Task: estimate the DFT (LDA) result for Mn2FeCo (space group Pmm2, #25) (remark: doubtful).
Answer: calculated energy gap 0.0 eV

Q: What does HSE06@PBE give for LaYAl2O6 (space group I-42m, #121)?
A: The calculated energy gap is 5.5 eV.

Task: estimate the PBE0@PBE result for SnSi3O8 (space group P3m1, #156).
Answer: calculated energy gap 5.9 eV

Q: What does hybrid DFT (HSE06) give for HfSSe (space group P3m1, #156)?
A: The calculated energy gap is 1.3 eV.